Computed values

tetragonal osmium(VIII) oxide in No. 121 by sX-LDA → calculated band gap 3.98 eV
trigonal SnPb3Zn2S6 in No. 156 by GGA-PBEsol → volume 21.9 Å3/atom
Mo4S3 in R-3m by rev-vdW-DF2 → average DOS within approximately ±0.2 eV of the Fermi level 0.643 states/eV per atom
Zr2TiS4Se2 in P3m1, +3% uniaxial strain along [11-20], other dimensions held by N12-SX → calculated E_g (direct) 0.738 eV
monoclinic AuZnPd2Pt4Mg8 in No. 10 by PET-MAD-S 1.6 (machine-learned potential) → enthalpy of formation -0.74 eV/atom
monoclinic Ga2In2P2AsSb in No. 5 by PBEsol+D3 (remark: doubtful: it includes the strain energy of another functional's geometry) → enthalpy of formation -0.21 eV/atom
monoclinic CrNbMo2W2C6 in No. 8, -3.6% biaxial strain in the (001) plane by optB88-vdW → average DOS within approximately ±0.4 eV of the Fermi level 0.340 states/eV per atom
monoclinic Sc3Y3C2 in No. 12, C2/m order with 50% unlike pairs by rev-vdW-DF2 → average DOS within approximately ±0.2 eV of the Fermi level 1.220 states/eV per atom
orthorhombic lithia in No. 62, +3% biaxial strain in the (100) plane, other dimensions held by HSE06 → calculated E_g (direct) 6.835 eV, harmonic average of the effective mass of holes over crystal directions 1.470 m₀, energy relative to the unstrained structure 5.907 meV per atom, mean in-plane stress σ_∥ (positive = tensile) 4.490 GPa
CuHS in Aem2 by HSE06+D3(BJ) → calculated band gap 1.51 eV
orthorhombic Au7PtTi in No. 44 by r²SCAN → average DOS within approximately ±0.2 eV of the Fermi level 0.582 states/eV per atom
cubic InLiCs2Cl6 in No. 225 by LDA → effective mass of electrons 0.47 m₀